We ran MACE-MPA-0 (machine-learned potential) on ilmenite CdTiO3 (R-3) (+2% biaxial strain in the (0001) plane, other dimensions held) and found that its energy relative to the unstrained cell is 11.30 meV/atom and its mean in-plane stress, positive in tension is 7.062 GPa. When NbHf$_2$TiC$_4$ (C2/m) (-1.6% biaxial strain parallel to (100)) is calculated with PET-OMat-S (machine-learned potential), the energy relative to the unstrained cell is 9.576 meV/atom and the mean in-plane stress, positive in tension is -8.452 GPa.